Simulation summary

Within r2SCAN+rVV10//rev-vdW-DF2, the reaction cyclo[C(CHCO)CHCHCHCH]* → cyclo[C(CH)CHCHCHCH]* + CO* on Rh(100) (remark: the same calculation in rev-vdW-DF2 missed its lab check) is found to have a forward barrier Ea,fwd, referenced to the adsorbed reactant of 0.59 eV. Within DD-RSH-CAM, a substitutional ruthenium impurity at the cerium site in ceria (CeO2) (space group No. 225) (remark: less sure for a partly filled d or f shell; r2SCAN misplaces the host's 4f levels; a charge may not be stable) is found to have a transition level (4+/3+) above Ev of 0.26 eV, a transition level (4+/3+) below Ec of 4.88 eV, a double acceptor level (1-/2-) above Ev of 3.55 eV and a double acceptor level (1-/2-) below Ec of 1.58 eV. gaseous MoO2I (name: iododioxomolybdenum) was studied in binary-encounter-Bethe (BEB) theory on Hartree-Fock orbitals with an ωB97M-V threshold (remark: not checked against measurements), where its total electron-impact ionization cross section at 10 eV equals 0.0450 Å² and its total electron-impact ionization cross section at 12 eV equals 0.622 Å². a ZrSSe (Se-Zr-S from the bottom) on GaSe bilayer with the GaSe layer on AbbA and the ZrSSe layer on AcB sites (sites lettered from the bottom, anions in capitals, strained to a common lattice) was studied in optB86b-vdW (remark: not checked against measurements; sensitive to the choice of valence shells), where its energy difference from the AbbA BaC stacking order equals 62.94 meV per unit cell and its vertical separation between the closest atomic planes of neighboring layers equals 3.718 angstrom. Within r2SCAN+rVV10, one H2O molecule in amorphous CaMgSi2O6 (at one cell's bottleneck, centred 1.93 Å from the nearest atom of the undisturbed glass, closest contact H to O 1.53 Å) (remark: not checked against measurements; a learned potential made the glass; bonds of the glass change; for the intact gas, which may also react with the glass; a lower path may be missing) is found to have an activation energy of permeability (peak of the lowest-barrier path across the glass, gas-phase reference) of 0.23 eV, a migration energy Em (deepest site to the peak of the lowest-barrier path across the glass) of 1.56 eV and a ZPE-corrected minus uncorrected permeation barrier of 0.10 eV. An O atom (bonded to 1 Ga and 2 Zn at 1.84 to 1.92 Å) in amorphous Ga-Zn oxide (Ga:Zn = 1:1) (defect-free, quenched sample 4) was studied in HSE06 on r2SCAN geometries (remark: such values missed their lab check; a learned potential made the glass), where its ¹⁷O quadrupolar coupling constant C_Q equals 5.16 MHz. Within DFT-r2SCAN, an oxygen–hafnium divacancy in monoclinic hafnium oxide (space group No. 14) (on the O site with 3 Hf neighbours at a mean 2.08 Å, net spin 2 μB at charge +2 and 1 μB at charge +1) (remark: one charge would lose its carrier to a band; from an extrapolated curve; such values missed their lab check) is found to have a ΔE_rel at q = +2, initial geometry q = +1 of 1.02 eV and a Huang-Rhys parameter for charge state +2, from the relaxed geometry of charge state +1 of 32. Within DFT-r2SCAN, a Zn atom (bonded to 4 O at 1.89 to 2.07 Å) in amorphous indium zinc oxide with an atomic In:Zn ratio of 1:3 (defect-free, quenched sample 5) (remark: such values missed their lab check; a learned potential made the glass; the sign means little, as η is near 1) is found to have a C_Q(⁶⁷Zn) of 19.4 MHz and a quadrupole asymmetry parameter η of 0.90.